We ran r2SCAN with spin-orbit coupling on orthorhombic Rb2CuSb [Cmcm] (temperature: 300, doping: 18) and found that its conductivity mass m_cond at 300 K and an electron density of 10¹⁸/cm³ is 0.50 m_0, its maximum n-type power factor at 300 K (τ = 10 fs) is 3.7 μW/(cm K²), its doping-optimised n-type power factor along the most favourable axis at 300 K for a 10 fs scattering time is 5.5 μW/(cm K²), its hole conductivity effective mass at p = 10¹⁸ cm⁻³ and 300 K is 3.23 m_0, its p-type power factor maximised over carrier concentration at 300 K for a 10 fs scattering time is 11.1 μW/(cm K²) and its (S²σ)_max for hole doping along the highest-PF axis (CRTA, τ = 10 fs, T = 300 K) is 24.2 μW/(cm K²).